DFT results

When the vacancy-Zr pair (V_O–Zr_Ga) in β-Ga2O3 in C2/m (on the Ga site with 6 O neighbours at a mean 2.00 Å and the O site with 4 Ga neighbours at a mean 2.01 Å, net spin 1 μB at charge +2 and 0 μB at charge +1, in a metastable form at charge +2 and +1) is calculated with r²SCAN + one-dimensional multiphonon theory with HSE06 coupling (remark: one charge is never the lowest (negative U); the pair isn't bound at some charges; near or past the s-wave limit, so it only shows fast capture; such values missed their lab check badly, and real capture can be far faster), the direct multiphonon capture cross-section at 300 K (electron capture at charge +2) is 7.3e-13 cm².
We ran PBEsol on Zn-Ge co-doped h-BN-like AlN (4.17% Zn, 4.17% Ge of cation sites), constrained to be planar (stress-free, one quasi-random Al44Zn2Ge2N48 cell) (remark: not checked against measurements) and found that its lattice constant a is 3.303 Å and its lattice constant c is 4.186 Å.
When one Al adatom at the triangular-microfaceted B step of the Ir(111) surface is calculated with r²SCAN+rVV10 (remark: this method missed its lab check on metal adatoms; the program warned about an electronic state), the adsorption energy at the step's foot, from the free atom (negative if bound) is -5.774 eV.
We ran rev-vdW-DF2 on r²SCAN+rVV10 geometries on the reaction Si-CH3 + CH3OH → Si-OCH3 + CH4 of one molecule with one Si-CH3 bond in OSG (SiCOH) with one methyl group per three Si atoms (modeled as Si30C10O55H30) (at one 1.83 Å bond picked for a low product, with the attacked Si bonded to 3 O and 1 C, and the leaving C to 3 H and 1 Si at angles of 110°, 111° and 112° to the bond) (remark: barely checked against measurements; the glass is a bond-switching model; probably about 0.2 eV too low, to judge by coupled cluster on molecules) and found that its transition-state energy (relative to the free gas and the empty glass) is 1.85 eV and its activation barrier (from the molecule's lowest state beside the bond) is 2.22 eV.
When the (775) facet of Ni in Fm-3m (unreconstructed, vicinal to (111)) is calculated with RPBE on rescaled PBEsol geometries (remark: not checked against measurements), the work function is 4.66 eV. As measured, Ni (Fm-3m) has a work function of 5.2 eV.
When the hydrolytic splitting of the Ge–Ge bond of the Ge model cluster Ge(OH)3-GeH3 in water with the help of NH3 (3 further explicit waters, etchant at 1 mol/L, associative path) is calculated with ωB97M-V/SMD//B3LYP-D4 (remark: this method missed its lab check), the Gibbs energy of the product complex relative to the separated reactants (25 °C) is 33.3 kJ/mol.
When the H-Li pair (H_i–Li_Al) in AlN (charge +1, Cs symmetry) is calculated with PBEsol at r²SCAN's lattice (remark: the ground state's spin is unsure), the bond length H-N (at the defect) is 1.027 Å, the distance H···N (to the nearest acceptor that the defect's H faces) is 2.565 Å and the bond length Li-H (at the defect) is 1.899 Å.
We ran r²SCAN on r²SCAN+rVV10 geometries on a Cl atom (in Cl4Mo; bonded to Mo, and to 3 Ti of the surface; one of 3 alike) of the adsorbed product of the step MoCl5 → MoCl4* + Cl* on bare Ti(0001) (coverage 0.84 per nm²) (remark: the product may have lower forms) and found that its Bader charge of Cl (ground state) is -0.77 e, its Bader charge of Cl (with the core hole, counting its charge) is -0.20 e, its adsorbate's gain of Bader electrons with the core hole (which overstates the charge transfer) is 0.57 and its range of the initial-state Cl 2p3/2 shifts over the like atoms (highest less lowest) is 0.12 eV.
When a Sb adatom on Pt(111) (unreacted with the surface) is calculated with r²SCAN+rVV10 (remark: this method missed its lab check; the program warned about an electronic state), the binding energy against the free atom (positive if bound) is 5.04 eV.
When a C atom (in C5H5Mg; bonded to H, 2 C and Mg; one of 5 alike) of the adsorbed product of the step Ge-H* + MgCp2 → Ge-Mg(C5H5)* + CpH on Ge(100)-(2×1), with one H on each dimer atom (coverage 0.78 per nm²) is calculated with HSE06 ΔSCF on r²SCAN+rVV10 geometries (remark: not checked against measurements; the product may have lower forms), the core-level C 1s binding-energy shift (relative to C bonded to H, 2 C and Mg in gaseous MgCp2) is -0.47 eV.
When an O atom (bonded to 3 Ga at 1.82 to 2.06 Å) in a-GaZnO (Ga:Zn = 5:1) (defect-free, quenched sample 3) is calculated with LAK on r²SCAN geometries (remark: such values missed their lab check; a learned potential made the glass), the quadrupole coupling C_Q of ¹⁷O is 5.19 MHz.
We ran r2SCAN on an O atom (bonded to 1 In, 1 Ga and 1 Zn; 3.15 Å from the defect) at an O vacancy holding two H (charge +2; as one H on metal and a hydroxyl; the missing O was bonded to 2 In, 1 Ga and 1 Zn; nearest metals Zn at 2.0 Å, In at 2.2 Å, In at 2.3 Å, Ga at 2.5 Å and In at 3.4 Å) in amorphous In-Ga-Zn oxide (In:Ga:Zn = 1:2:1) (remark: not checked against measurements; a learned potential made the glass; without the cell's charged background, about 0.2 eV higher per unit of positive charge; with the core hole its sign may differ) and found that its initial-state O 1s binding-energy shift (relative to its element's mean in the defect-free film) is -0.27 eV and its initial-state O 1s binding-energy shift (relative to the same atom without the defect) is 0.27 eV.